Lu2CCl2 (space group R-3m), sheet, 2 layers; HSE06+D3; calculated electronic band gap: 1.77 eV
Ca2N, slab cut parallel to the (11-20) plane, thickness of about 7 Å, with substitution of the outermost Ca by Ba; rev-vdW-DF2 (remark: doubtful: the pseudopotential, basis or grid may have caused an error); workfunction: 2.10 eV
Ta4Mo3 (space group C2/m), (100) facet, 10.1-Å-thick slab; vdW-DF3-opt1; electronic DOS in a window of about ±0.2 eV centered on the Fermi energy: 0.872 states/eV per atom
Ca2Mg3InZn8 (space group P-4m2); MS0 (remark: doubtful); electronic DOS in a window of about ±0.4 eV centered on the Fermi energy: 0.286 states/eV per atom
Zn2TiO4 (space group P4322), Si substituting for Zn (6-fold site), 1 in 8; DFT (r2SCAN); substitutional energy: -0.92 eV
FeCo2S4 (space group I4_1/amd), Va_S[0], vs. pure elements, 28 atoms/cell; hybrid DFT (HSE06) (remark: doubtful: it includes the strain energy of another functional's geometry); E_form: -7.73 eV
K3ZrTa2O9 (space group P-3m1); optB88-vdW; electronic DOS in a window of about ±0.4 eV centered on the Fermi energy: 0.407 states/eV per atom
Ba6RhPd2Au (space group R3), Pt_Rh, site fraction 1/4; DFT (LDA) (remark: doubtful: it includes the strain energy of another functional's geometry); substitutional energy: -1.13 eV
ZrCuAl (space group P-6m2), (11-20) facet, 6.3-Å-thick slab; DFT (PBEsol); workfunction: 4.23 eV
Rb2AuCl (space group R-3m); PET-MAD-S 1.6 (machine-learned potential); mean atomic volume: 38.6 A^3/atom
ScZnRhO4 (space group Imma), neutral Zn vacancy, 28-atom cell; hybrid DFT (HSE06); calculated widest DOS gap near the Fermi level E_F: 1.749 eV; calculated HOMO-LUMO gap: 0.000 eV; total spin moment per cell: 2 Bohr magnetons; max. atomic spin moment m_s: 0.303 Bohr magnetons
MnPd4Al5 (space group P4/mmm), (110) facet, 8.5-Å-thick slab; DFT (PBEsol); electronic DOS in a window of about ±0.2 eV centered on the Fermi energy: 0.466 states/eV per atom; electron spin polarization in an energy window around E_F: -15.91 %; max. atomic spin moment m_s: 2.999 Bohr magnetons